We ran r2SCAN meta-GGA on tetragonal As2 Ca1 Ge2 (P42mc, no. 105) and found that its Ge 4s orbital occupancy per atom is 1.3, its EF-referenced center of mass of the occupied Ge 4s partial DOS is -9.82 eV, its Ge 4p orbital occupancy per atom is 2.6, its As 4s orbital occupancy per atom is 1.7, its EF-referenced center of mass of the occupied As 4s partial DOS is -11.10 eV and its As 4p orbital occupancy per atom is 4.0. When orthorhombic Pd1 Pt3 Sr4 (Pmm2, no. 25) is calculated with r2SCAN meta-GGA, the Pd 4d orbital occupancy per atom is 9.7, the EF-referenced center of mass of the occupied Pd 4d partial DOS is -2.19 eV, the Pt 5d orbital occupancy per atom is 9.5 and the EF-referenced center of mass of the occupied Pt 5d partial DOS is -2.17 eV. When tetragonal Co1 Ge2 Sr1 Zn1 (I-4m2, no. 119) is calculated with r2SCAN meta-GGA, the Co 3d orbital occupancy per atom is 7.8, the EF-referenced center of mass of the occupied Co 3d partial DOS is -2.34 eV, the Zn 3d orbital occupancy per atom is 9.9, the EF-referenced center of mass of the occupied Zn 3d partial DOS is -7.76 eV, the Ge 4s orbital occupancy per atom is 1.6 and the EF-referenced center of mass of the occupied Ge 4s partial DOS is -8.89 eV. When monoclinic As1 O5 Pd1 Sr1 (C2/c, no. 15) is calculated with r2SCAN meta-GGA, the Pd 4d orbital occupancy per atom is 8.2, the barycentre of the filled part of the Pd 4d band referenced to the valence band edge Ev is -2.59 eV, the As 4s orbital occupancy per atom is 0.5, the barycentre of the filled part of the As 4s band referenced to the valence band edge Ev is -8.69 eV, the As 4p orbital occupancy per atom is 1.2 and the barycentre of the filled part of the As 4p band referenced to the valence band edge Ev is -5.03 eV. When tetragonal Cr1 Ga2 Pt4 Sc1 (P4/mmm, no. 123) is calculated with r2SCAN meta-GGA, the Sc 3d orbital occupancy per atom is 1.9, the EF-referenced center of mass of the occupied Sc 3d partial DOS is -3.53 eV, the Cr 3d orbital occupancy per atom is 5.0, the EF-referenced center of mass of the occupied Cr 3d partial DOS is -2.04 eV, the Pt 5d orbital occupancy per atom is 9.0 and the EF-referenced center of mass of the occupied Pt 5d partial DOS is -4.12 eV. When triclinic Mn1 Pd4 Pt2 (P1, no. 1) is calculated with r2SCAN meta-GGA, the Mn 3d orbital occupancy per atom is 5.4, the EF-referenced center of mass of the occupied Mn 3d partial DOS is -2.86 eV, the Pd 4d orbital occupancy per atom is 9.3, the EF-referenced center of mass of the occupied Pd 4d partial DOS is -2.62 eV, the Pt 5d orbital occupancy per atom is 9.0 and the EF-referenced center of mass of the occupied Pt 5d partial DOS is -3.09 eV. When rhombohedral Al3 Ir1 La2 (R-3m, no. 166) is calculated with r2SCAN meta-GGA, the La 5d orbital occupancy per atom is 2.4, the EF-referenced center of mass of the occupied La 5d partial DOS is -2.32 eV, the La 4f orbital occupancy per atom is 0.2, the EF-referenced center of mass of the occupied La 4f partial DOS is -1.49 eV, the Ir 5d orbital occupancy per atom is 8.0 and the EF-referenced center of mass of the occupied Ir 5d partial DOS is -2.45 eV. When orthorhombic Cu2 Se2 Sr1 (Pnma, no. 62) is calculated with r2SCAN meta-GGA, the Cu 3d orbital occupancy per atom is 9.8, the barycentre of the filled part of the Cu 3d band referenced to the valence band edge Ev is -2.41 eV, the Se 4p orbital occupancy per atom is 5.1 and the barycentre of the filled part of the Se 4p band referenced to the valence band edge Ev is -3.83 eV. When tetragonal Ga8 Zn1 (I4/mmm, no. 139) is calculated with r2SCAN meta-GGA, the Zn 3d orbital occupancy per atom is 9.9, the EF-referenced center of mass of the occupied Zn 3d partial DOS is -7.80 eV, the Ga 4s orbital occupancy per atom is 1.2, the EF-referenced center of mass of the occupied Ga 4s partial DOS is -5.30 eV, the Ga 4p orbital occupancy per atom is 1.9 and the EF-referenced center of mass of the occupied Ga 4p partial DOS is -4.55 eV. When Sr2Au3Zn (Fmmm) is calculated with r2SCAN meta-GGA, the Au 5d orbital occupancy per atom is 9.8, the EF-referenced center of mass of the occupied Au 5d partial DOS is -4.63 eV, the Zn 3d orbital occupancy per atom is 10 and the EF-referenced center of mass of the occupied Zn 3d partial DOS is -7.67 eV. When monoclinic Ag1 O7 P2 V1 (P21/c, no. 14) is calculated with r²SCAN+U, the Ag 4d orbital occupancy per atom is 9.9, the barycentre of the filled part of the Ag 4d band referenced to the valence band edge Ev is -1.74 eV, the V 3d orbital occupancy per atom is 3.0, the barycentre of the filled part of the V 3d band referenced to the valence band edge Ev is -2.27 eV, the P 3p orbital occupancy per atom is 1.1 and the barycentre of the filled part of the P 3p band referenced to the valence band edge Ev is -7.01 eV. We ran r²SCAN+U on Fe2GeO4 (I41/a) and found that its O 2p orbital occupancy per atom is 5.2 and its barycentre of the filled part of the O 2p band referenced to the valence band edge Ev is -4.58 eV.